| compound | space group | method | remark | mixing enthalpy with respect to F-43m ScRhTe and F-43m YRhTe [meV/atom] |
|---|---|---|---|---|
| tetragonal Rh2 Sc1 Te2 Y1 | P-4m2 | RPA@r²SCAN | doubtful: the result may have an error that comes from the set-up or the analysis | 30.70 |